Calculated properties

At the r2SCAN+rVV10 level, Pt6 cluster adsorbed on clean TiC(100) (most stable structure that is 3D or stands on the surface) shows a smallest Pt-Pt separation within the cluster of 2.63 angstrom, a minimum distance to surface C atoms of 1.94 angstrom, a Bader charge transfer from the cluster to the support (positive when the cluster loses electrons) of -1.69 e, a total Hirshfeld spin moment of the cluster of 0.0 μB and a cluster–support adhesion energy, E_adh (gas-phase cluster fixed in the adsorbed geometry as reference, positive for binding) of 16.17 eV.
According to r2SCAN+rVV10, Pt3 cluster adsorbed on clean NiAl(110) (most stable structure that is 3D or stands on the surface) has a smallest Pt-Pt separation within the cluster of 2.48 angstrom, a minimum distance to surface Ni atoms of 2.47 angstrom, a Bader charge transfer from the cluster to the support (positive when the cluster loses electrons) of -2.34 e, a total Hirshfeld spin moment of the cluster of 0.6 μB and a cluster–support adhesion energy, E_adh (gas-phase cluster fixed in the adsorbed geometry as reference, positive for binding) of 8.28 eV.